Simulation summary

C2H4 adsorbed on Ir(111)
functional: optB88-vdW//rev-vdW-DF2
remark: the same calculation in rev-vdW-DF2 missed its lab check on binding energies
harmonic Gibbs free energy of adsorption at 10 Pa and 200 °C: -0.10 eV
harmonic Gibbs free energy of adsorption at 10 Pa and 300 °C: 0.15 eV
harmonic Gibbs free energy of adsorption at 10 Pa and 400 °C: 0.40 eV

O2 adsorbed on Rh(111)
functional: RPBE//rev-vdW-DF2
remark: the same calculation in rev-vdW-DF2 missed its lab check on binding energies; some starts fell apart, so it may be short-lived
harmonic Gibbs free energy of adsorption at 10 Pa and 200 °C: 0.30 eV
harmonic Gibbs free energy of adsorption at 10 Pa and 300 °C: 0.54 eV
harmonic Gibbs free energy of adsorption at 10 Pa and 400 °C: 0.79 eV

HCHO surface species on a Mo3Si(110) slab with silicon termination
functional: RPBE//rev-vdW-DF2
remark: the same calculation in rev-vdW-DF2 missed its lab check on binding energies
harmonic Gibbs free energy of adsorption at 10 Pa and 200 °C: 0.63 eV
harmonic Gibbs free energy of adsorption at 10 Pa and 300 °C: 0.89 eV
harmonic Gibbs free energy of adsorption at 10 Pa and 400 °C: 1.14 eV

CH3Br/β-Mo2N(001) (mixed Mo/N termination)
functional: rev-vdW-DF2
remark: this method missed its lab check on binding energies
harmonic Gibbs free energy of adsorption at 10 Pa and 200 °C: 0.24 eV
harmonic Gibbs free energy of adsorption at 10 Pa and 300 °C: 0.45 eV
harmonic Gibbs free energy of adsorption at 10 Pa and 400 °C: 0.66 eV

MoCl5(ads) on Mo(321)
functional: optB88-vdW//rev-vdW-DF2
remark: the same calculation in rev-vdW-DF2 missed its lab check on binding energies; some starts fell apart, so it may be short-lived
harmonic Gibbs free energy of adsorption at 10 Pa and 200 °C: -5.45 eV
harmonic Gibbs free energy of adsorption at 10 Pa and 300 °C: -5.17 eV
harmonic Gibbs free energy of adsorption at 10 Pa and 400 °C: -4.88 eV

HCN adsorbed on tetragonal MoSi2(110) with mixed Mo/Si termination
functional: RPBE//rev-vdW-DF2
remark: the same calculation in rev-vdW-DF2 missed its lab check on binding energies
harmonic Gibbs free energy of adsorption at 10 Pa and 200 °C: -0.17 eV
harmonic Gibbs free energy of adsorption at 10 Pa and 300 °C: 0.09 eV
harmonic Gibbs free energy of adsorption at 10 Pa and 400 °C: 0.36 eV

CH3Cl adsorbed on the nitrogen-terminated (10-11) face of epsilon-phase TaN
functional: optB88-vdW//rev-vdW-DF2
remark: the same calculation in rev-vdW-DF2 missed its lab check on binding energies
harmonic Gibbs free energy of adsorption at 10 Pa and 200 °C: -0.06 eV
harmonic Gibbs free energy of adsorption at 10 Pa and 300 °C: 0.16 eV
harmonic Gibbs free energy of adsorption at 10 Pa and 400 °C: 0.38 eV

CH2CCHCCH adsorbed on the Al/Ni-terminated NiAl(110) surface
functional: rev-vdW-DF2
remark: this method missed its lab check on binding energies
harmonic Gibbs free energy of adsorption at 10 Pa and 200 °C: -1.42 eV
harmonic Gibbs free energy of adsorption at 10 Pa and 300 °C: -1.10 eV
harmonic Gibbs free energy of adsorption at 10 Pa and 400 °C: -0.78 eV

C2H2 adsorbed on the Ni/Si-terminated NiSi(111) surface
functional: rev-vdW-DF2
remark: this method missed its lab check on binding energies
harmonic Gibbs free energy of adsorption at 10 Pa and 200 °C: -1.51 eV
harmonic Gibbs free energy of adsorption at 10 Pa and 300 °C: -1.24 eV
harmonic Gibbs free energy of adsorption at 10 Pa and 400 °C: -0.98 eV

atomic I adsorbed on Si-terminated MnP-type RhSi(011) (axes b < a < c)
functional: RPBE//rev-vdW-DF2
remark: the same calculation in rev-vdW-DF2 missed its lab check on binding energies
harmonic Gibbs free energy of adsorption at 10 Pa and 200 °C: -0.92 eV
harmonic Gibbs free energy of adsorption at 10 Pa and 300 °C: -0.72 eV
harmonic Gibbs free energy of adsorption at 10 Pa and 400 °C: -0.51 eV

Al(EtCp)(CH3)2 adsorbed on Al-terminated RuAl(100)
functional: rev-vdW-DF2
remark: this method missed its lab check on binding energies
harmonic Gibbs free energy of adsorption at 10 Pa and 200 °C: -0.28 eV
harmonic Gibbs free energy of adsorption at 10 Pa and 300 °C: 0.05 eV
harmonic Gibbs free energy of adsorption at 10 Pa and 400 °C: 0.36 eV

AlH2Cl adsorbed on Al-terminated γ-TiAl(110)
functional: optB88-vdW//rev-vdW-DF2
remark: the same calculation in rev-vdW-DF2 missed its lab check on binding energies; a bond is so stretched that an adsorbate may be little more than its pieces
harmonic Gibbs free energy of adsorption at 10 Pa and 200 °C: -0.74 eV
harmonic Gibbs free energy of adsorption at 10 Pa and 300 °C: -0.49 eV
harmonic Gibbs free energy of adsorption at 10 Pa and 400 °C: -0.23 eV

SiI3OC(CH3)(CHC(CH3)(O)) on the Si-terminated PtSi(011) surface (b < a < c)
functional: r2SCAN+rVV10//rev-vdW-DF2
remark: the same calculation in rev-vdW-DF2 missed its lab check on binding energies; a lower, chelated state may have been missed
harmonic Gibbs free energy of adsorption at 10 Pa and 200 °C: -1.61 eV
harmonic Gibbs free energy of adsorption at 10 Pa and 300 °C: -1.29 eV
harmonic Gibbs free energy of adsorption at 10 Pa and 400 °C: -0.96 eV

Ir(Me-amd)(CO)2 adsorbed on Al/Ir-terminated IrAl(110), Me-amd: N,N'-dimethylacetamidinate
functional: r2SCAN+rVV10//rev-vdW-DF2
remark: the same calculation in rev-vdW-DF2 missed its lab check on binding energies
harmonic Gibbs free energy of adsorption at 10 Pa and 200 °C: -1.78 eV
harmonic Gibbs free energy of adsorption at 10 Pa and 300 °C: -1.43 eV
harmonic Gibbs free energy of adsorption at 10 Pa and 400 °C: -1.09 eV

cyclo[C(CH3)CH2CH2CH2CH]* on Ru(0001)
functional: optB88-vdW//rev-vdW-DF2
remark: the same calculation in rev-vdW-DF2 missed its lab check on binding energies
harmonic Gibbs free energy of adsorption at 10 Pa and 200 °C: -0.08 eV
harmonic Gibbs free energy of adsorption at 10 Pa and 300 °C: 0.20 eV
harmonic Gibbs free energy of adsorption at 10 Pa and 400 °C: 0.49 eV

SiF3CH3 adsorbed on Ru/Si-terminated CsCl-type RuSi(110)
functional: rev-vdW-DF2
remark: this method missed its lab check on binding energies
harmonic Gibbs free energy of adsorption at 10 Pa and 200 °C: 0.85 eV
harmonic Gibbs free energy of adsorption at 10 Pa and 300 °C: 1.07 eV
harmonic Gibbs free energy of adsorption at 10 Pa and 400 °C: 1.29 eV

Cl* on Al/Sc-terminated Al3Sc(111)
functional: rev-vdW-DF2
remark: this method missed its lab check on binding energies
harmonic Gibbs free energy of adsorption at 10 Pa and 200 °C: -3.05 eV
harmonic Gibbs free energy of adsorption at 10 Pa and 300 °C: -2.85 eV
harmonic Gibbs free energy of adsorption at 10 Pa and 400 °C: -2.65 eV

SiH3CH3 on tetragonal WSi2(112) with Si termination
functional: optB88-vdW//rev-vdW-DF2
remark: the same calculation in rev-vdW-DF2 missed its lab check on binding energies
harmonic Gibbs free energy of adsorption at 10 Pa and 200 °C: 0.66 eV
harmonic Gibbs free energy of adsorption at 10 Pa and 300 °C: 0.86 eV
harmonic Gibbs free energy of adsorption at 10 Pa and 400 °C: 1.06 eV

AlH(CH3)2 surface species on an Al3Ti(110) slab with aluminum termination
functional: r2SCAN+rVV10//rev-vdW-DF2
remark: the same calculation in rev-vdW-DF2 missed its lab check on binding energies; some starts fell apart, so it may be short-lived
harmonic Gibbs free energy of adsorption at 10 Pa and 200 °C: -0.34 eV
harmonic Gibbs free energy of adsorption at 10 Pa and 300 °C: -0.06 eV
harmonic Gibbs free energy of adsorption at 10 Pa and 400 °C: 0.21 eV

Al(Me-amd)(CH3)2 adsorbed on Al-terminated θ-CuAl2(001), Me-amd: N,N'-dimethylacetamidinate
functional: optB88-vdW//rev-vdW-DF2
remark: the same calculation in rev-vdW-DF2 missed its lab check on binding energies; some starts fell apart, so it may be short-lived
harmonic Gibbs free energy of adsorption at 10 Pa and 200 °C: -0.20 eV
harmonic Gibbs free energy of adsorption at 10 Pa and 300 °C: 0.16 eV
harmonic Gibbs free energy of adsorption at 10 Pa and 400 °C: 0.51 eV

AlH(N(CH3)2)2 adsorbed at the CoAl(110) facet with mixed aluminum and cobalt termination
functional: optB88-vdW//rev-vdW-DF2
remark: the same calculation in rev-vdW-DF2 missed its lab check on binding energies; some starts fell apart, so it may be short-lived
harmonic Gibbs free energy of adsorption at 10 Pa and 200 °C: -1.76 eV
harmonic Gibbs free energy of adsorption at 10 Pa and 300 °C: -1.45 eV
harmonic Gibbs free energy of adsorption at 10 Pa and 400 °C: -1.15 eV

Al(Me-amd)(CH3)2 adsorbed on Ni(111), Me-amd: N,N'-dimethylacetamidinate
functional: optB88-vdW//rev-vdW-DF2
remark: the same calculation in rev-vdW-DF2 missed its lab check on binding energies
harmonic Gibbs free energy of adsorption at 10 Pa and 200 °C: -0.24 eV
harmonic Gibbs free energy of adsorption at 10 Pa and 300 °C: 0.11 eV
harmonic Gibbs free energy of adsorption at 10 Pa and 400 °C: 0.44 eV

CH3CH(CH3)CH3 adsorbed on the N/Ti-terminated TiN(100) surface
functional: optB88-vdW//rev-vdW-DF2
remark: the same calculation in rev-vdW-DF2 missed its lab check on binding energies
harmonic Gibbs free energy of adsorption at 10 Pa and 200 °C: 0.57 eV
harmonic Gibbs free energy of adsorption at 10 Pa and 300 °C: 0.78 eV
harmonic Gibbs free energy of adsorption at 10 Pa and 400 °C: 1.00 eV

CH3 on the Si/Ti-terminated C54 TiSi2(131) surface (a < b < c setting)
functional: rev-vdW-DF2
remark: this method missed its lab check on binding energies
harmonic Gibbs free energy of adsorption at 10 Pa and 200 °C: -1.07 eV
harmonic Gibbs free energy of adsorption at 10 Pa and 300 °C: -0.82 eV
harmonic Gibbs free energy of adsorption at 10 Pa and 400 °C: -0.58 eV

AlH(CH3)F surface species on an Al3Ta(110) slab with aluminum termination
functional: r2SCAN+rVV10//rev-vdW-DF2
remark: the same calculation in rev-vdW-DF2 missed its lab check on binding energies
harmonic Gibbs free energy of adsorption at 10 Pa and 200 °C: -0.94 eV
harmonic Gibbs free energy of adsorption at 10 Pa and 300 °C: -0.66 eV
harmonic Gibbs free energy of adsorption at 10 Pa and 400 °C: -0.38 eV

N2 adsorbed on the Co/Si-terminated CoSi2(110) surface
functional: RPBE//rev-vdW-DF2
remark: the same calculation in rev-vdW-DF2 missed its lab check on binding energies
harmonic Gibbs free energy of adsorption at 10 Pa and 200 °C: 0.81 eV
harmonic Gibbs free energy of adsorption at 10 Pa and 300 °C: 1.03 eV
harmonic Gibbs free energy of adsorption at 10 Pa and 400 °C: 1.25 eV

CH3Br surface species on a NbSi2(10-12) slab with silicon termination
functional: rev-vdW-DF2
remark: this method missed its lab check on binding energies
harmonic Gibbs free energy of adsorption at 10 Pa and 200 °C: 0.61 eV
harmonic Gibbs free energy of adsorption at 10 Pa and 300 °C: 0.82 eV
harmonic Gibbs free energy of adsorption at 10 Pa and 400 °C: 1.04 eV